Cr3SnN (Pm-3m): calculated and measured properties

### Lattice constant a
| source | value | notes |
|---|---|---|
| PBEsol | 3.88 Å | calculated |
| measured | 3.974 Å | cubic antiperovskite |